DFT results

r²SCAN predicts that the Rb-Hg compound Rb2Hg7 (P-3m1) has a phonon energy below which half of the resistivity at 77 K lies of 2.7 meV.
r2SCAN + SOC gives negative charge carriers (e⁻) in Ca3B2S6 (C2/c) a highest power factor over relaxation time (300 K) of 11 ×10¹⁰ W/(m K² s), a highest power factor over relaxation time (600 K) of 20 ×10¹⁰ W/(m K² s) and a highest power factor over relaxation time (900 K) of 25 ×10¹⁰ W/(m K² s).
r2SCAN + SOC gives negative charge carriers (e⁻) in BaCdP2O7 (P-1) a Seebeck coefficient at 900 K (doping 1e+18 per cm³) of -570 μV/K, a Seebeck coefficient at 900 K (doping 1e+19 per cm³) of -373 μV/K, a Seebeck coefficient at 900 K (doping 1e+20 per cm³) of -188 μV/K and a Seebeck coefficient at 900 K (doping 1e+21 per cm³) of -55 μV/K.
r2SCAN+U+rVV10 predicts that chromium tin fluoride (CrSn2F6) (P-1) has a formation energy of -2.49 eV/atom.
r²SCAN predicts that manganese iron cobalt silicide (MnFeCoSi) (F-43m) has a highest phonon frequency of 371 cm-1, a mean phonon frequency of 262 cm-1, a Debye temperature of the mean phonon frequency of 503 K, a widest phonon gap of 10 cm-1, a zero point energy of 48.8 meV/atom and an isochoric specific heat at 298 K of 0.439 J/(g K).
HSE06 + SOC predicts that p-type carriers in tantalum aluminum carbide (Ta3AlC2) (P63/mmc) has a Seebeck coefficient at 300 K (doping 1e+18 per cm³) of -19 μV/K, a Seebeck coefficient at 300 K (doping 1e+19 per cm³) of -15 μV/K, a Seebeck coefficient at 300 K (doping 1e+20 per cm³) of 20 μV/K and a Seebeck coefficient at 300 K (doping 1e+21 per cm³) of 37 μV/K.
r2SCAN+rVV10 predicts that barium yttrium sulfide (Ba2YS3) (C2/m) (at a temperature of 300 K) has a frequency below which heat is carried (50%) of 50 cm-1 and a frequency below which heat is carried (90%) of 84 cm-1.
r²SCAN predicts that AlPS4 (I222) has a powder d of 3.96 pm/V, a largest d with pump and harmonic polarised alike of 5.41 pm/V and a Miller ratio of 0.147 pm/V.
r²SCAN gives the O 1s XPS peak of trirutile Ta2VO6 (reference: IrO2, in space group 136) a binding energy from the valence band top of 530.96 eV, a binding energy shift of 0.96 eV, an initial state part of the shift of -0.25 eV and a screening part of the shift of 1.22 eV.
r²SCAN gives strontium bismuth oxide (Sr2Bi2O5) (P21/c) a rms displacement at 298 K (Sr, a) of 0.107 Å, a rms displacement at 298 K (Sr, b) of 0.088 Å, a rms displacement at 298 K (Sr, c) of 0.104 Å, a rms displacement at 298 K (Bi, a) of 0.089 Å, a rms displacement at 298 K (Bi, b) of 0.087 Å and a rms displacement at 298 K (Bi, c) of 0.089 Å.
r2SCAN+U and HSE06 predicts that Sr3V2O3S4 (P63) has an electronic permittivity of 4.67, an ionic permittivity of 8.78, a refractive index of 2.16, a birefringence of 0.319, a reflectance below the gap of 0.135 and an electronic polarisability of 31.5 Å³ per formula unit.
r2SCAN + SOC predicts that negative charge carriers (e⁻) in mercury zinc sulfide (Hg2ZnS3) (P3m1) (remark: The undoped crystal's own electrons and holes change the coefficient by 10 μV/K or more up to 10¹⁸ per cm³ at 600 K and up to 10¹⁸ at 900 K, and the second set's often at heavier doping and lower temperature too. Those values hang on the gap, and on giving electrons and holes the same relaxation time. r2SCAN usually makes a gap too narrow. HSE06 gives these bands a gap of 0.97 eV) has a highest power factor over relaxation time (300 K) of 0.94 ×10¹⁰ W/(m K² s), a highest power factor over relaxation time (600 K) of 2.7 ×10¹⁰ W/(m K² s) and a highest power factor over relaxation time (900 K) of 5.0 ×10¹⁰ W/(m K² s).
HSE06 + SOC gives HgCdTe2 (Pmn21) a undoped Seebeck coefficient (a, 300 K) of -564 μV/K, a undoped Seebeck coefficient (a, 600 K) of -308 μV/K, a undoped Seebeck coefficient (a, 900 K) of -209 μV/K, a undoped Seebeck coefficient (b, 300 K) of -605 μV/K, a undoped Seebeck coefficient (b, 600 K) of -314 μV/K and a undoped Seebeck coefficient (b, 900 K) of -212 μV/K.
r²SCAN predicts that indium niobium oxide (InNb3O9) (P21) (remark: signs depend on the cell's orientation) has a piezoelectric stress coefficient (e14) of 0.30 C/m², a piezoelectric stress coefficient (e16) of -0.08 C/m², a piezoelectric stress coefficient (e21) of 1.68 C/m², a piezoelectric stress coefficient (e22) of 4.41 C/m², a piezoelectric stress coefficient (e23) of 0.39 C/m² and a piezoelectric stress coefficient (e25) of 0.08 C/m².
r2SCAN+rVV10 predicts that Rb3SmP2S8 (P21) (remark: 4f levels left out) has a spontaneous polarisation of 5.0 μC/cm², a switching barrier upper bound of 4.4 meV/atom, a polar well depth upper bound of 4.4 meV/atom, an ideal switching field upper bound of 8.4 MV/cm and a non-polar reference's energy above the crystal of 4.4 meV/atom.
r2SCAN + SOC predicts that negative charge carriers (e⁻) in Ag2SO4 (I-42m) has a Seebeck coefficient at 900 K (doping 1e+18 per cm³) of -548 μV/K, a Seebeck coefficient at 900 K (doping 1e+19 per cm³) of -352 μV/K and a Seebeck coefficient at 900 K (doping 1e+20 per cm³) of -168 μV/K.